Calculated properties

Within HSE06-D3(BJ)//r2SCAN+rVV10, the reaction Al(CF3COO)2* + F* + CF3COOH(g) → Al(CF3COO)3* + HF(g) at a top Al atom (originally bonded to 3 F and 3 O) on (0001) surface of fluorinated α-Al2O3, 10.2 F atoms/nm² (on a reconstructed surface, cell area 1.37 nm²) (remark: not checked against measurements; a state may be metastable; the surface has many rebuilt forms, and lower ones may exist) is found to have a reaction energy of the ligand's uptake of 0.23 eV.